Calculated properties

* C10H14N2O2S in P-1: r2SCAN+rVV10 energy above hull 225 meV/atom, cohesive energy 4.58 eV/atom, density 1.37 g/cm³
* BaP2TeS8 in R-3: HSE06 calculated band gap 1.90 eV